Simulation summary

When a neutral Y vacancy (next to 4 Ga and 3 Pd) in Y2PdGa in P21/m (32-atom cell) is calculated with HSE, the density of states within about 0.4 eV of the Fermi level is 0.552 states/eV per atom.
We ran WC on Fe15Si in #221 and found that its density of states within about 0.4 eV of the Fermi level is 0.972 states/eV per atom, its spin polarisation near the Fermi level is 12.77 % and its largest spin moment on one atom is 2.380 μB.
We ran GAM on La5Ag4Al in #123 (remark: doubtful: it includes the strain energy of another functional's geometry) and found that its formation energy is -0.1 eV/atom.
We ran r2SCANh on Se substituting for Br in K4OBr2 in I4/mmm (1 in 10) (remark: doubtful: a hybrid seldom loses a moment, so this one has probably kept a false state from its start) and found that its calculated widest gap near the Fermi level is 2.441 eV, its calculated gap between filled and empty levels is 0.000 eV, its net spin moment of the cell is 0.000 μB and its largest spin moment on one atom is 0.179 μB.
We ran PET-MAD-S 1.6 (machine-learned potential) on a (100)-oriented surface of Pd8Au in #139 (4.1 Å film) and found that its surface energy is 1.8 J/m2.
We ran r²SCAN on O_i (q = 0) in Pt7Ni in #225 (32-atom cell, from the pure elements) (remark: doubtful: the cells may be in different spin or electronic states, so their differences needn't come from the stated change) and found that its formation energy is 0.5 eV.
We ran GGA-PBEsol on Ti6N5 in #12 and found that its formation energy is -1.9 eV/atom.
We ran r2SCAN+D3(BJ)-ATM on a (11-20)-oriented surface of LaZrSbO6 in #149 (5.4 Å film) and found that its surface energy is 1.3 J/m2.